DFT results

formula  symmetry  method  remark  energy of mixing from GaAlSb2 and GaInSb2 in the Cm structure [meV/atom]
Ga₃Al₂InSb₆  Cm, #8  r2SCAN+rVV10  doubtful: it includes the strain energy of another functional's geometry  7.029